DFT results

| Compound | Symmetry | System | Theory | Remark | Result | observed |
|---|---|---|---|---|---|---|
| SrLi4CTe | R3m | - | PET-OMAD-S (machine-learned potential) | - | formation energy per atom -0.2 eV per atom | - |
| KHg<sub>2</sub> intermetallic | Imma | - | PBE | - | formation energy per atom -0.3 eV per atom | formation enthalpy = -18.5 kcal/mol, or -0.267 eV/atom (orthorhombic, 298 K) |
| calcium tin tantalum oxide (CaSnTa<sub>2</sub>O<sub>7</sub>) | Imma | - | LDA | doubtful: it includes the strain energy of another functional's geometry | ΔH<sub>mix</sub> relative to Ca<sub>2</sub>Ta<sub>2</sub>O<sub>7</sub> (Fd-3m) and Sn<sub>2</sub>Ta<sub>2</sub>O<sub>7</sub> (Fd-3m) -5.481 meV atom⁻¹ | - |
| brucite-type H<sub>2</sub>MnO<sub>2</sub> | - | 2D form, N = 2 layers | rev-vdW-DF2 | not the ground state | net spin moment 1.0 μB per atom | - |
| Sr<sub>4</sub>Se<sub>3</sub>S | Pm-3m | neutral S vacancy defect (Vac<sub>S</sub>), 32-atom simulation cell, with respect to the elemental phases | PET-OMat-S (machine-learned potential) | - | ΔE<sub>f</sub> 4.7 eV | - |
| barium zirconium titanium oxide (Ba<sub>2</sub>ZrTiO<sub>6</sub>) | Fm-3m | - | PBEsol | - | average volume per atom 14 Å^3/atom | - |
| Na<sub>4</sub>Zn<sub>2</sub>SnGeO<sub>8</sub> | P-1 | - | MACE-MPA-0+D3(BJ) (machine-learned potential) | - | v<sub>t</sub> (polycrystal) 3.530 km/s; Θ<sub>D</sub> (elastic) 523.9 K | - |
| rock-salt chromium monocarbide | - | vanadium-on-Cr substitution, 1/16 substitution | PET-OMat-S (machine-learned potential) | - | substitution energy E<sub>sub</sub> -1.1 eV | - |
| Fe<sub>2</sub>PtPd intermetallic | Pmmm | (110) facet, d<sub>slab</sub> = 4.3 Å | PBEsol | - | specific surface energy 2.0 J/m^2 | - |
| indium(III) phosphide | - | neutral P vacancy defect (Vac<sub>P</sub>), 32-atom cell, P-rich growth conditions | PET-OMat-S (machine-learned potential) | - | ΔE<sub>f</sub> 2.2 eV | - |
| TaSiC2 | P63mc | - | PBE | - | lowest zone-centre optic mode frequency (negative when imaginary) 56.00 cm⁻¹ | - |
| Ti<sub>2</sub>CN | R-3m | neutral Ti vacancy defect (Vac<sub>Ti</sub>), 28-atom supercell | LDA | - | DOS near E<sub>F</sub> (about ±0.4 eV) 0.224 states/eV per atom | - |
| (11-20)-oriented wurtzite silver(I) bromide surface | P6<sub>3</sub>mc | d<sub>slab</sub> = 8.7 Å | r²SCAN | doubtful: it includes the strain energy of another functional's geometry | specific surface energy 0.1 J/m^2 | - |
| MoSe2 | - | sheet | BLYP | - | calculated max. energy gap near E<sub>F</sub> 1.580 eV; calculated E<sub>gap</sub> (HOMO-LUMO) 1.580 eV | - |
| SnSi<sub>4</sub>C<sub>5</sub> | P3m1 | P-on-C substitution (P<sub>C</sub>) (site 3 of 5), 1/15 substitution | PBE+D3 | doubtful: it includes the strain energy of another functional's geometry | substitution energy E<sub>sub</sub> 1.5 eV | - |
| tetragonal strontium zirconium oxide | I4/mcm | - | r²SCAN | - | calculated density 5.396 g/cm³; average nearest-neighbor distance ⟨d<sub>NN</sub>⟩ 2.198 angstrom; lattice parameter a 5.778 angstrom; unit-cell parameter c 8.365 angstrom; average distance between Zr and its 6 nearest neighbours 2.094 angstrom | density = 5.3 g/cm³ (tetragonal perovskite, 1173 K, theoretical density), a = 5.85, c = 8.295 Å (tetragonal, high-temperature form, above 900 C) |